{"formula": "fluorite-type PtSn₂", "case": "Zn-on-Pt substitution, substituted fraction x = 1/8", "xc": "DFT (PBEsol)", "remark": "doubtful", "energy of substitution [eV]": 1.80}
{"formula": "AgIn5Te8", "sg": "P-42m", "case": "Se substituting for Te (next to 1 Ag and 2 In), 1 in 16", "xc": "SCAN+rVV10", "remark": "doubtful: it includes the strain energy of another functional's geometry", "energy of substitution [eV]": -0.31}
{"formula": "Pt₂ScY", "sg": "P2₁/m", "case": "Ta-on-Y substitution, substituted fraction x = 1/8", "xc": "PET-OMAD-S (machine-learned potential)", "energy of substitution [eV]": 1.72}
{"formula": "SSe₇Sn₄", "case": "Bi-on-Se substitution (site 7 of 7) in a sheet, substituted fraction x = 1/21", "xc": "optB86b-vdW", "remark": "doubtful: it includes the strain energy of another functional's geometry", "energy of substitution [eV]": 1.53}
{"formula": "monazite-type LaO₄V", "case": "Ta-on-vanadium substitution, substituted fraction x = 1/4", "xc": "DFT (r2SCAN)", "remark": "doubtful: two programs disagree under PBEsol", "energy of substitution [eV]": -0.65}
{"formula": "L12 CrPt₃", "sg": "Pm3̄m", "case": "Ca-on-Cr substitution, substituted fraction x = 1/8", "xc": "OFR2", "remark": "doubtful: it includes the strain energy of another functional's geometry", "energy of substitution [eV]": -0.67}
{"formula": "Mg₃Nb₆O₁₁", "sg": "P3̄m1", "case": "Pd-on-Nb substitution, substituted fraction x = 1/12", "xc": "DFT-LDA", "remark": "doubtful: it includes the strain energy of another functional's geometry", "energy of substitution [eV]": 3.69}
{"formula": "AsGa₆N₄P", "sg": "P3m1", "case": "Sn-on-Ga substitution (site 5 of 6), substituted fraction x = 1/18", "xc": "DFT (PBEsol)", "energy of substitution [eV]": 1.41}
{"formula": "AsC₂Hf₄Sb", "sg": "P6̄m2", "case": "Ti-on-Hf substitution (site 1 of 2), substituted fraction x = 1/16", "xc": "DFT (r2SCAN)", "energy of substitution [eV]": 0.33}
{"formula": "GaIn₃S₂Se₂", "sg": "Pm", "case": "P-on-S substitution (site 1 of 4), substituted fraction x = 1/8", "xc": "DFT-LDA", "remark": "doubtful: it includes the strain energy of another functional's geometry", "energy of substitution [eV]": 1.78}
{"formula": "As₂Ga₄PSb", "sg": "Pm", "case": "Ge-on-As substitution (site 1 of 2), substituted fraction x = 1/8", "xc": "BEEF-vdW", "remark": "doubtful", "energy of substitution [eV]": 0.91}
{"formula": "Al₅As₅GaP", "sg": "Pmm2", "case": "Ge-on-P substitution, substituted fraction x = 1/4", "xc": "hybrid DFT (HSE06)", "energy of substitution [eV]": 2.31}